- C4 Cu1 Ga1 N1 P3 (#160): r2SCAN+D3(BJ)-ATM highest Gamma-point phonon wavenumber of the calculated cell 2281 cm^-1
- Br3 Cl1 Cs1 Li2 Rb1 (#38): DFT (r2SCAN) highest Gamma-point phonon wavenumber of the calculated cell 346.9 cm^-1, ΔE_mix vs. Amm2 CsRbLi₂Br₄ and Amm2 CsRbLi₂Cl₄ 9.438 meV atom⁻¹
- H4 Se3 Te1 Tl4 (#1): r2SCAN+D3(BJ) (remark: doubtful: the cell may not be fully relaxed) highest Gamma-point phonon wavenumber of the calculated cell 4338 cm^-1
- Zn4S3O (P63mc): DFT (PBEsol) highest Gamma-point phonon wavenumber of the calculated cell 449.8 cm^-1, ΔE_mix vs. P63mc ZnO and P63mc ZnS 44.94 meV atom⁻¹
- Se1 Zn1 (#8): DFT (PBEsol) highest Gamma-point phonon wavenumber of the calculated cell 226.9 cm^-1
- Co1 Cr1 La2 O6 (#148): DFT (r2SCAN) (remark: doubtful: the run may have ended in a false, metastable or unconverged electronic or spin state) highest Gamma-point phonon wavenumber of the calculated cell 668.0 cm^-1, maximum atom-resolved spin moment 2.975 μB
- Mg1 Ni1 O2 (#47), -3% uniaxial strain along [001]: rigid-ion Morse (force field) highest Gamma-point phonon wavenumber of the calculated cell 728.2 cm^-1, strain energy per atom 7.953 meV atom⁻¹, tension-positive uniaxial stress -9.606 GPa
- gamma-H₄NBr (#129): HSE06+D3 highest Gamma-point phonon wavenumber of the calculated cell 3298 cm^-1